| Formula | Space group | Method | net spin moment [μB/atom] |
|---|---|---|---|
| double perovskite Ba2MnWO6 | Fm-3m | r2SCAN+rVV10 | 0.00 |
| orthorhombic RuYSi | Pnma | r²SCAN | 0.00 |